Compound & Space group & System & Functional & Remark & Result \\
\hline
Ir & Fm-3m & free-standing 0.67 nm thick (111) film, 3 atomic layers, with 7.8 N atoms/nm² adsorbed in an ordered layer on the top face & r2SCAN meta-GGA & the adsorbed layer is unstable against desorbing as molecules & relaxed interlayer spacing (layers 1 and 2 from the top) 2.269 Å; relaxed interlayer spacing (layers 2 and 3 from the top) 2.162 Å \\
rock salt Al0.83Sc0.17N with Gd on 2.08% of the cation sites & - & stress-free, one quasi-random Al39Sc8GdN48 cell & HSE06 on r2SCAN+rVV10 geometries & the same calculation in r2SCAN+rVV10 missed its lab check & energy relative to the wurtzite phase 236.7 meV per formula unit \\
gaseous Zn(iPr)2 & - & name: diisopropylzinc & CCSD(T)//ωB97X-D3(BJ) & - & vertical ionization energy 8.20 eV \\
anatase-phase TiO$_{2}$ with 4 La substituted for Ti and 2 O atoms removed in a cell of 8 formula units & - & lowest arrangement found, stress-free, space group P21/c & r2SCAN+rVV10 & not checked against measurements; the anatase cell is probably only metastable; the anatase cell is partly reconstructed & mean bond length of Ti 1.817 Å; shortest bond of Ti 1.804 Å; effective coordination number of Ti 4; largest displacement of Ti from its ideal site 1.20 Å; mean bond length of La 2.419 Å; shortest bond of La 2.394 Å \\
gas-phase dissociation Pt(MeCp) → Pt + MeCp & - & - & r2SCAN-D4//ωB97X-D3(BJ) & not checked against measurements; a ground state's spin is unsure & bond dissociation energy at 0 K 2.91 eV \\
native oxide of tungsten, modeled as amorphous WO$_{3}$ with 4.1 OH per nm² & - & MoO2Cl2 adsorbed on a full inhibitor layer of ethanol (bound by EtOH + OH* → C2H5O* + H2O; 3.4 per nm²), 1.46 nm² cell & transition-state theory on r2SCAN+rVV10 & not checked against measurements; one patch of a glass that a learned potential made; with estimated vibrations & Arrhenius activation energy of molecular desorption (400 °C) 0.73 eV; log10 of the prefactor of molecular desorption in s⁻¹ (400 °C) 17.2; log10 of the rate constant of molecular desorption in s⁻¹ (250 °C) 10.1; log10 of the rate constant of molecular desorption in s⁻¹ (400 °C) 11.7; log10 of the rate constant of molecular desorption in s⁻¹ (550 °C) 12.6 \\
F segregated at the Σ3 (111)[1-10] symmetric tilt grain boundary in fcc Cu & - & one solute atom per 0.66 nm² & r2SCAN meta-GGA & only its sign was checked against measurements & Rice-Wang change in the work of separation per solute atom (negative if embrittling) (solute left where the cleavage finds it) -1.73 eV; change in the work of separation per area (solute left where the cleavage finds it) -0.42 J/m² \\
an interstitial N2 molecule in amorphous InGaZnO4 of low density (5.53 g/cm³) & - & at a site beside a void where it rests at charge 0 as an N2 molecule, with N bonded to no metal, and N bonded to no metal, Fermi level at the conduction band minimum, against N2 gas & HSE06 hybrid DFT & a learned potential made the glass; not checked against measurements; without dispersion; one site in one model & formation energy (charge 0) 0.07 eV \\